* V3MoSiB4 (space group Pmmn): DFT-PBE magnetic moment 0.00 μB/atom
* Br2 Cl2 Mg1 Rb2 (space group I4/mmm): r2SCAN+rVV10 density 3.38 g/cm³, energy above competing phases -10 meV/atom, cohesive energy 3.42 eV/atom
* Co1 Cr1 Li1 O7 P1 (space group P1): r2SCAN+U largest atomic moment 2.56 μB, magnetisation 0.00 T, lead of parallel spins over the best other order -2.4 meV per magnetic atom
* Ca3MnFe2O8 (space group Pmn21): DFT-r2SCAN formation energy -2.50 eV/atom
* Cs4NiOF4 (space group I4/mmm): r2SCAN+U largest atomic moment 1.68 μB, magnetisation 0.00 T, lead of parallel spins over the best other order -76.5 meV per magnetic atom
* Er1 F1 S1 (space group P4/nmm): DFT-PBE bulk modulus 110 GPa
* Mg3TeSe2 (space group Imm2): HSEsol computed band gap 2.86 eV
* Co1 Ir1 Si2 Th1 (space group P4/nmm): DFT-r2SCAN largest atomic moment 0.88 μB, magnetisation 0.00 T, size of the spin polarisation at Fermi level 0.0 %, lead of parallel spins over the best other order -6 meV per magnetic atom
* Bi1 Cl2 La1 O2 (space group P4mm): r2SCANh magnetic moment 0.00 μB/atom
* alpha-UOF4: r2SCAN+rVV10 formation energy -3.46 eV/atom [experiment: UOF4 (phase not stated): formation enthalpy -1924.6 kJ/mol, or -3.3245 eV/atom (298.15 K)]
* SrLu2Te4 (space group C2/m): r2SCAN with spin-orbit coupling spin splitting at the valence edge in r2SCAN 0.000 meV, Rashba coefficient of the valence edge in r2SCAN 0.00 eV Å, spin splitting at the conduction edge in r2SCAN 0.000 meV, Rashba coefficient of the conduction edge in r2SCAN 0.00 eV Å, valley splitting of the valence edge in r2SCAN 0.000 meV
* Ca4 Mn1 S5 (space group R-3m): DFT-r2SCAN density 2.85 g/cm³, energy above competing phases 34 meV/atom, cohesive energy 4.79 eV/atom
* Ni2Fe(CN)6 (space group P-31m): r2SCAN+rVV10 density 3.03 g/cm³, energy above competing phases 293 meV/atom, cohesive energy 5.74 eV/atom [experiment: Ni2Fe(CN)6 (phase not stated): density 1.892 g/cm³]
* Rh1 Te3 (space group Pnnm): DFT-PBEsol volume 25.0 Å³/atom
* perovskite YCrO3: r2SCAN+U formation energy -3.23 eV/atom
* Cs1 O1 Rb1 (space group F-43m): DFT-HSE06 computed band gap 2.85 eV